Q: What does rMS-RPBEl give for rhombohedral BaRa₂Ga₃Si₃H₃ (R3)?
A: The hole conductivity effective mass (directional harmonic mean) is 0.259 m0.

Task: estimate the HSE06 result for trigonal RbLiTiF₆ (P312) (remark: doubtful).
Answer: hole conductivity effective mass (directional harmonic mean) 6.361 m0

Task: estimate the rVV10 result for triclinic C₁₀H₁₄O₄Pt (P1̄) ((001) in-plane biaxial strain of +0.5%) (remark: doubtful).
Answer: hole conductivity effective mass (directional harmonic mean) 2.484 m0

Q: What does PBEsol give for NaInHfF6 (P312) (+1% biaxial strain in the (10-10) plane)?
A: The hole conductivity effective mass (directional harmonic mean) is 1.599 m0, the strain energy per atom is -0.011 meV atom⁻¹ and the average in-plane normal stress (+ tensile, − compressive) is 0.263 GPa.

Q: What does PBEsol give for RbSc2TlSe4 (P-6m2)?
A: The hole conductivity effective mass (directional harmonic mean) is 0.469 m0.

Q: What does r²SCAN give for triclinic CdBiAsO₅ (P1̄) (remark: doubtful)?
A: The hole conductivity effective mass (directional harmonic mean) is 2.579 m0.

Q: What does LDA give for monoclinic In₂Al₂BP₅ (Cm)?
A: The hole conductivity effective mass (directional harmonic mean) is 0.235 m0.

Q: What does PBEsol give for NaSr2Fe2N3 (C2/c) (remark: doubtful: the gap is so narrow that the bands may be inverted)?
A: The hole conductivity effective mass (directional harmonic mean) is 0.861 m0.

Q: What does LDA give for rhombohedral RbCuF₆ (R3̄m)?
A: The hole conductivity effective mass (directional harmonic mean) is 4.690 m0.

Q: What does rVV10 give for monoclinic C₇H₅P (Pc) (remark: doubtful)?
A: The hole conductivity effective mass (directional harmonic mean) is 2.523 m0.

Task: estimate the rVV10 result for trigonal ordered GaSe₀.₆₂₅S₀.₃₇₅ (P3m1).
Answer: hole conductivity effective mass (directional harmonic mean) 0.184 m0

Task: estimate the r2SCAN+D4 result for Ga2SeS (R3m) (+2% biaxial strain in the (0001) plane).
Answer: hole conductivity effective mass (directional harmonic mean) 0.390 m0, strain energy per atom 6.943 meV atom⁻¹ and average in-plane normal stress (+ tensile, − compressive) 2.498 GPa